compound, symmetry, case, theory, remark, result
earliest intermediate in the water-mediated cleavage of the Si-O bond joining Si(OH)F2 to OSiH3 (a SiO2 cluster model) in water, -, "4 further explicit waters, in pure water, associative path; at this point: adduct", B3LYP-D4/C-PCM, -, Si-O distance (bond to the leaving group) 1.645 Å
N vacancy near the interface of SiO2 on polar Al0.25Ga0.75N surfaces, -, "0.7 Å into the Al0.25Ga0.75N from interface 2, the N face, (000-1), of Al0.25Ga0.75N against SiO2, total charge +2, reaction: H in the N vacancy → the vacancy + H on a nearby anion", r²SCAN + transition-state theory with a kT/h prefactor, one path at one site in one model; may include a change elsewhere in the stack; the products have a lower arrangement; not checked against measurements, log10 of the zero-point-corrected reverse rate per second (at 125 °C) -4.2; log10 of the zero-point-corrected reverse rate per second (at 400 °C) 3.0
the aqueous cleavage of the Al-O bond of [Al(OH)3-OSi(OH)3]⁻ (a cluster model of a silicate of Al) by HF2⁻, -, "3 further explicit waters, etchant at 1 mol/L, a path on which the metal first binds the new group", ωB97M-V/SMD//B3LYP-D4, "this method missed its lab check; continuum solvation is poor at so high a charge; includes the metal's uptake of water; the metal may hold too few waters; forms with a further bridge, which can be much lower, were left out", "Gibbs energy of the first transition state relative to the separated reactants (Al-F forms and H transfer, 25 °C) 28.1 kJ/mol; Gibbs energy of the second transition state relative to the separated reactants (Al-F forms, 25 °C) -16.4 kJ/mol"
sinoite (disilicon dinitride oxide), -, "oxygen–boron complex (O_N–B_Si), charge +1, spin 1/2, about C1 symmetry, nucleus: O with 1 B at 1.35 Å and 1 Si at 1.66 Å, 2.47 Å from the atom with the most spin", HSE06, -, net p spin on the atom (in its PAW sphere) 0.029 electrons
SiH2Cl2 adsorbed on Si-terminated IrSi(011) (axes b < a < c) precovered with 5.1 F per nm², -, 1.57 nm² of surface per periodic cell, optB88-vdW//rev-vdW-DF2, the same calculation in rev-vdW-DF2 missed its lab check on clean surfaces; it may split as it lands, adsorption energy (negative if bound) -0.72 eV
"α-AlF3(01-12), six-coordinated site", -, "reaction Al* + 3 F* + HI(g) → Al vacancy + AlF2I(g) + HF(g) at a top Al atom (originally bonded to 6 F), simulation cell with a 1.92 nm² cross-section parallel to the surface", r²SCAN+rVV10, this method missed its lab check on which materials etch, overall reaction energy per atom removed 6.08 eV
"restructured low-cristobalite SiO2(101) carrying NH2, after uptake of 1.2 HCl nm⁻²", -, simulation cell with a 1.63 nm² cross-section parallel to the surface, r²SCAN+rVV10, "the surface is metastable, as it has a lower form", mean Bader charge before the modification (surface Si bonded to 1 Cl of the added atoms) 3.33 e; mean Bader charge after the modification (surface Si bonded to 1 Cl of the added atoms) 3.30 e; mean length of the intact back bonds to O before the modification (surface Si bonded to 1 Cl of the added atoms) 1.621 Å; mean length of the intact back bonds to O after the modification (surface Si bonded to 1 Cl of the added atoms) 1.604 Å
"clean, 2×1-reconstructed (001) face of silicon", -, "band of the bend of CH bonded to three Si (mixed with the scissor of AsH2 bonded to Si; 3 modes per cell) at the reacting site after the step AsH3(g) → AsH2* + H* (at the two atoms of one dimer (bare Si and bare C)), cell covering 2.4 square nanometres", PBEsol, "not checked against measurements; the product may have lower forms; rough, from few k-points", "infrared intensity (per cell, summed over both in-plane directions) 84 km/mol"
"fully OH-capped 4H-SiC(0001) surface, one OH per topmost Si", -, "ordered monolayer of the aminosilane C16H21NSi (O-H* + R-SiMe2(NMe2) → O-SiMe2R* + HNMe2, R = biphenyl-4-yl), molecules packed at 2.44 per nm², 1 to a cell", r²SCAN+rVV10 on rev-vdW-DF2 geometries, not checked against measurements; on the hexagonally stacked one of this polytype's two terraces, "reaction energy per molecule (from the uncoated surface and the gas, negative if favourable) -0.46 eV"
interstitially incorporated Pt in amorphous Si3N4, -, "q = -1, EF = Eg/2 above the VBM, average of the lowest-energy sites of all cells", DD-PBE0 on r²SCAN geometries, not checked against measurements; a learned potential made the glass; the guest binds to a flaw of the glass in some cells; charge or spin leaves the guest in some cells; the glass settled further in some cells, solution energy (against a free Pt atom) -2.88 eV
zinc-blende cadmium sulfide, F-43m, gold at an interstitial site, HSE06, -, "distance from the Au atom to its nearest neighbour, S (charge +1) 2.29 Å"
the gas-phase dissociation Pd(OH)(Me-amd) → Pd(OH) + Me-amd, -, "Me-amd: N,N'-dimethylacetamidinato", ωB97M-V//ωB97X-D3(BJ), not checked against measurements, bond dissociation energy at 0 K 2.57 eV